RPBE//rev-vdW-DF2 predicts that the reaction AlBrCl2* → AlBrCl* + Cl* on Al-terminated Al3Ti(110) (remark: this method puts whole depositions too far uphill) has a reaction energy (each species adsorbed separately) of 0.10 eV.

rev-vdW-DF2//r²SCAN+rVV10 predicts that the reaction GaMe3 → GaMe2* + Me* (GaMe3 = trimethylgallium) at a full inhibitor layer of butanethiol (bound by BuSH → C4H9S* + ½ H2; 5.9 per nm²) on bare Mo(110) (1.54 nm² cell) (remark: not checked against measurements; the inhibitors move aside, over an unknown barrier) has a reaction energy (from the separated reactants to the adsorbed products) of 1.40 eV.

r²SCAN+rVV10//rev-vdW-DF2 predicts that the reaction NbCl2* + H* → NbCl* + HCl* on Si-terminated NbSi2(10-12) (remark: this method puts whole depositions too far uphill; the surface itself rearranges) has a reaction energy (each species adsorbed separately) of 1.59 eV.

rev-vdW-DF2 gives SiI2(a) → SiI(a) + I(a) on Si-terminated C54-TiSi2(111) with 17.6 atoms/nm² of predeposited Si (1.36 nm² cell) (remark: not checked against measurements; the surface itself rearranges; the layer rearranges into a lower form than its reference; the layer has a lower arrangement that the search missed; the search may have missed a lower arrangement of the layer) a reaction energy (each species adsorbed separately) of -0.51 eV.

optB88-vdW//r²SCAN+rVV10 gives the reaction RuO2(μ-O)2* + H2 → RuHO(OH)(μ-O)2* on amorphous Si3N4 with 4.3 NH2 and 4.3 NH per nm², carrying the product of RuO4 → RuO4* (with new covalent bonds) (1.16 nm² cell) (remark: not checked against measurements; its edge-sharing tetrahedra may be unusually reactive; one patch of a glass that a learned potential made; the precursor's own reaction is doubtful; the slab has a lower form) a reaction energy (from the separated reactants to the adsorbed products, with the surface annealed) of -0.22 eV.

rev-vdW-DF2//r²SCAN+rVV10 predicts that the etch step *Al + *OH + HCl(g) + H2O(g) → *Al-Cl + H2O(g) + H2O(g) (HCl turning OH into H2O, with H2O as the proton's relay) on amorphous Al2O3 surface bearing 7.2 OH per square nanometre (1.11 nm² cell) (remark: not checked against measurements; one patch of a glass that a learned potential made; other bonds change too; the surface is metastable, as it has a lower form) has a reaction energy (from the separated reactants to the separated products) of -0.41 eV, a reaction energy (from the separated reactants to the adsorbed products, before desorption) of -1.50 eV and a desorption energy of both gaseous products of 1.08 eV.

r²SCAN+rVV10//rev-vdW-DF2 predicts that the bond scission of adsorbed CHCHO that gives CHCO* and H* on tungsten (110) (remark: not checked against measurements) has a reaction energy (each species adsorbed separately) of -0.66 eV.

optB88-vdW//rev-vdW-DF2 predicts that H loss from cyclo[C(CH2CH3)CH2CH2CH2CH2]* to the surface, giving cyclo[C(CH2CH3)CH2CH2CH2CH]* + H*, on Ni/Si-terminated NiSi(111) (remark: not checked against measurements) has a reaction energy (each species adsorbed separately) of -0.37 eV.

ωB97M-V//r²SCAN+rVV10 with a CCSD(T) cluster correction predicts that the reaction F* + H* → HF(g) (recombinative desorption) at the two atoms of one dimer (Ge-F and Ge-H) on otherwise H-covered Si(001)-2×1 (2.36 nm² cell) (remark: not checked against measurements) has a reaction energy (to the separated products) of 1.79 eV, a reaction energy (to the adsorbed products, before desorption) of 1.56 eV and a desorption energy of the gaseous product of 0.22 eV.

r²SCAN+rVV10//rev-vdW-DF2 predicts that SiBrCl_ads → SiCl_ads + Br_ads on silicon-terminated tetragonal MoSi2(112) (remark: not checked against measurements; the surface itself rearranges) has a reaction energy (each species adsorbed separately) of -0.34 eV.

RPBE//r²SCAN+rVV10 gives the reaction Sn (second layer) + Si (top layer) → Sn (top layer) + Si (second layer) (direct exchange between the top two layers; the two bonded atoms swap places directly, with no adatom or vacancy to help) on clean Si(001)-2×1, strained by −1.5% in its plane (2.29 nm² cell) (remark: not checked against measurements; a bare dimer is flat rather than buckled in some state) a reaction energy of -0.51 eV and a reaction energy (to the product, at the best site found) of -0.84 eV.

RPBE//rev-vdW-DF2 gives CH3OH* → CH3* + OH* on the Sc/Si-terminated ScSi(010) surface (lattice parameters c < a < b) (remark: not checked against measurements; the program warned about an electronic state) a reaction energy (each species adsorbed separately) of -1.81 eV.